Crystal & Method & Remark & Thermochemical onset at 0 K [eV] \\
\hline
gas-phase dissociative ionization e⁻ + SiF2(NHtBu) → SiF2⁺ + NHtBu + 2 e⁻ & PBE0-D3(BJ)//ωB97X-D3(BJ) & not checked against measurements & 13.04 \\
O⁻ production by DEA to gas-phase SnOCl with SnCl as the neutral fragment & PBE0-D3(BJ)//ωB97X-D3(BJ) & not checked against measurements & 1.98 \\
gas-phase dissociative ionization e⁻ + Si(NMe2)3(NEtMe) → Si(NMe2)2(NEtMe) + NMe2⁺ + 2 e⁻ & B2GP-PLYP-D3(BJ)//ωB97X-D3(BJ) & not checked against measurements; a ground state's spin is unsure; the ion is taken intact, though it has a lower isomer & 13.03 \\
dissociative attachment process e + WH5 → H + WH4⁻ in the gas phase & r2SCAN-D4//ωB97X-D3(BJ) & not checked against measurements & 1.45 \\